{"compound": "CeAuAl3", "space_group": "I4mm", "method": "r²SCAN", "remark": "the magnetic order is undecided", "magnetization M [μB per atom]": 0.00}
{"compound": "TmAg4Al", "space_group": "P63mc", "method": "r²SCAN", "remark": "4f moments left out", "magnetization M [μB per atom]": 0.00}
{"compound": "monoclinic CuAs₂Cl", "space_group": "P2₁/m", "method": "r²SCAN", "magnetization M [μB per atom]": 0.00}
{"compound": "K3Li2AuTe3", "space_group": "P63/mmc", "method": "PBE", "volumetric mass density [g/cc]": 4.08, "decomposition energy (negative if stable) [meV per atom]": 29, "crystal binding energy relative to isolated atoms [eV per atom]": 2.71, "D(E_F) [per eV per atom]": 0.012}
{"compound": "trigonal Ca₂LaH₇", "space_group": "P3m1", "method": "r²SCAN", "volumetric mass density [g/cc]": 3.00, "decomposition energy (negative if stable) [meV per atom]": 28, "crystal binding energy relative to isolated atoms [eV per atom]": 3.10}
{"compound": "monoclinic BaP₂", "space_group": "C2/c", "method": "diffusion Monte Carlo on cohesion (with LDA's fixed nodes, against r²SCAN+rVV10)", "ΔE_coh (DMC − DFT) [eV per atom]": -0.26}
{"compound": "La2MnGaO6", "space_group": "C2/m", "method": "r²SCAN", "magnetization M [μB per atom]": 0.00}
{"compound": "monoclinic Mn₂CoPt₄", "space_group": "P2/m", "method": "r²SCAN", "magnetization M [μB per atom]": 0.00}
{"compound": "tetragonal LaFeO₄", "space_group": "I4₁/amd", "method": "PBE", "volume per atom [A^3/atom]": 15.3}
{"compound": "trigonal Zn₂BeF₆", "space_group": "P3̄1m", "method": "r²SCAN+rVV10", "volumetric mass density [g/cc]": 4.90, "decomposition energy (negative if stable) [meV per atom]": 174, "crystal binding energy relative to isolated atoms [eV per atom]": 4.14}
{"compound": "monoclinic Na₂MnSe₃", "space_group": "C2/m", "method": "r²SCAN+rVV10", "maximum on-site magnetic moment [μB]": 3.28, "magnetisation μ_0M [T]": 0.00, "energy of the lowest non-ferromagnetic order relative to the ferromagnetic state [meV per magnetic atom]": -6}
{"compound": "orthorhombic YHO", "space_group": "Pnma", "experimental value": "YHO (fcc): optical gap = 3.6 eV (film, direct allowed transitions, approximate value)", "method": "HSE06", "calculated band-gap energy [eV]": 3.97}
{"compound": "orthorhombic Na₂ZnH₄", "space_group": "Cmcm", "method": "r²SCAN", "shear modulus μ [GPa]": 13.3, "Young's modulus E [GPa]": 34}
{"compound": "orthorhombic CdSnSBr₂", "space_group": "Cmcm", "method": "r²SCAN", "ion-clamped dielectric constant (r²SCAN)": 5.68}
{"compound": "rhombohedral Al₃Cr₃P₂Te₆", "space_group": "R3̄m", "method": "r²SCAN", "formation enthalpy [eV per atom]": -0.41}
{"compound": "cubic BPS₃", "space_group": "P2₁3", "method": "DD-r²SCANH", "calculated band-gap energy [eV]": 4.33}
{"compound": "tetragonal CsLiCu₂Se₃", "space_group": "P4₂/mmc", "method": "r²SCAN", "magnetization M [μB per atom]": 0.00}
{"compound": "triclinic Mn₃Al₂O₈", "space_group": "P1̄", "method": "r²SCAN", "volume per atom [A^3/atom]": 9.5}
{"compound": "orthorhombic LuReC₂", "space_group": "Pnma", "method": "r²SCAN", "calculated band-gap energy [eV]": 0.00}
{"compound": "Na2FeOsO6", "space_group": "P21/c", "method": "r²SCAN", "volumetric mass density [g/cc]": 5.97, "decomposition energy (negative if stable) [meV per atom]": 5, "crystal binding energy relative to isolated atoms [eV per atom]": 4.72, "D(E_F) [per eV per atom]": 0.21}
{"compound": "hexagonal AgTaO₃", "space_group": "P6̄2m", "method": "r²SCAN", "formation enthalpy [eV per atom]": -2.21}
{"compound": "monoclinic NaCo₄O₅", "space_group": "Pm", "method": "r²SCAN+U", "volume per atom [A^3/atom]": 9.5}
{"compound": "Cs3NbSn5", "space_group": "Cmcm", "method": "PBE", "magnetization M [μB per atom]": 0.00}
{"compound": "orthorhombic PbICl", "space_group": "Pnma", "method": "r²SCAN", "ion-clamped dielectric constant (r²SCAN)": 6.63}